DFT results

At the DD-PBE0 on HSE06 geometries level, Mg on In's site next to a vacancy of In in bixbyite In2O3 (Ia-3) (charge 0, spin 1, on the In site with 6 O at a mean 2.18 Å and the In site with 6 O at a mean 2.19 Å, about C1 symmetry, nucleus: O with 3 In at 2.06 to 2.15 Å, 3.61 Å from the atom with the most spin) shows an isotropic ¹⁷O hyperfine coupling a of -2.60 MHz, an axial ¹⁷O hyperfine coupling b (A∥ = a + 2b) of -2.52 MHz, a quadrupole coupling eQVzz/h of ¹⁷O of 5.86 MHz and a net spin on the atom (in its Voronoi cell) of 0.026 electrons.
At the r2SCAN meta-GGA level, tetragonal (P42/nmc) HfO2 with Sc on 6.25% of the cation sites and compensating vacancies on 1.56% of the O sites (stress-free, one quasi-random Hf30Sc2O63 cell) (remark: the same calculation in r2SCAN+rVV10 missed its lab check; the tetragonal cell has distorted in this method) shows an energy relative to the polar Pca21 phase of 52.2 meV per formula unit.
According to DFT-LDA, lanthanum and fluorine co-doped monoclinic Hf0.5Zr0.5O2 (P21/c) with cation-site and anion-site dopant fractions of 6.25% and 3.12% respectively (stress-free, one quasi-random Hf15Zr15La2O62F2 cell) (remark: not checked against measurements) has a shortest edge of the pseudocubic cell of 5.120 Å, a middle edge of the pseudocubic cell of 5.190 Å and a longest edge of the pseudocubic cell of 5.261 Å.
According to r2SCAN + Boltzmann transport, Pd2In3 (P-3m1) (remark: this method missed its lab check) has a phonon-limited resistivity at 295 K (along a) of 7.68 μΩ cm, a phonon-limited resistivity at 295 K (along c) of 11.8 μΩ cm and a phonon-limited resistivity at 295 K (averaged over directions) of 8.68 μΩ cm.
At the r2SCAN+rVV10 level, anatase TiO2 co-doped with 1 B and 1 Ta on Ti sites per 8 formula units (lowest arrangement found, stress-free, space group P1) (remark: not checked against measurements) shows a mean bond length of Ti of 1.940 Å, a shortest bond of Ti of 1.804 Å, an effective coordination number of Ti of 5.7, a largest displacement of Ti from its ideal site of 0.15 Å, a mean bond length of B of 1.380 Å and a shortest bond of B of 1.362 Å.
At the transition-state theory with Eckart tunneling on PBE0-D3(BJ)//ωB97X-D3(BJ) level, the gas-phase ligand-exchange reaction IrF6 + SiH3N(CH3)2 → Ir(N(CH3)2)F5 + SiH3F (remark: not checked against measurements; in ωB97M-V at 300 °C it's limited by collisions, so only an upper bound; needs a change of spin, so may be far slower; overstated, as the saddle lies below the reactants; strong spin-orbit coupling is left out) shows a log10 of the rate constant in cm³ molecule⁻¹ s⁻¹ (100 °C, quartet path, high-pressure limit) of -9.9, a log10 of the rate constant in cm³ molecule⁻¹ s⁻¹ (200 °C, quartet path, high-pressure limit) of -10.5, a log10 of the rate constant in cm³ molecule⁻¹ s⁻¹ (300 °C, quartet path, high-pressure limit) of -10.9 and a log10 of the rate constant in cm³ molecule⁻¹ s⁻¹ (400 °C, quartet path, high-pressure limit) of -11.2.
According to transition-state theory on HSE06-D3(BJ)//r2SCAN+rVV10 (no better than guessing on published processes), the initial uptake of tricarbonyl(trimethylenemethane)ruthenium after the inhibitor butylphosphonic acid (100 Pa; a layer with a one-molecule gap in each cell wherever it stays) on native tungsten oxide, modeled as amorphous WO3 with 4.1 OH groups per nm², relative to amorphous SiO2 with 4.1 OH groups per nm² (precursor at 10 Pa) (remark: r2SCAN+rVV10 missed its lab check on sticking probabilities; first steps on ideal surfaces, not a film's selectivity; one patch of a glass that a learned potential made; the limits are for a further step that takes 1 s or no time; the reference surface relaxed to a lower form; the slab has a lower form; this approach missed its lab check on selectivity; uptake on SiO2 may be too high; uptake on oxidised W is rough) has a lower limit of log10 of the uptake rate on oxidised W over that on SiO2 (250 °C) of 10.3, a lower limit of log10 of the uptake rate on oxidised W over that on SiO2 (350 °C) of 6.7, a upper limit of log10 of the uptake rate on oxidised W over that on SiO2 (250 °C) of 12.1 and a upper limit of log10 of the uptake rate on oxidised W over that on SiO2 (350 °C) of 10.3.
According to DD-RSH-CAM, Ir_Ge in Ge-I (remark: an unsure finite-size correction; this method missed its lab check on levels) has a zero phonon line (electron capture at charge 0) of 0.36 eV.